PBEsol gives the band of the Al-O stretch of OH bonded to two Al (the higher in wavenumber of 2 such; 3 modes per cell) at the reacting site after the step O-H* + Hf(MeCp)2Me(OMe) → O-Hf(MeCp)2(OMe)* + CH4 on (0001)-oriented α-Al2O3 with a hydroxylated surface (15.3 bridging OH sites/nm²) (1.4 nm² cell) (remark: not checked against measurements; the product may have lower forms) an out-of-plane IR intensity per cell of 87 km/mol.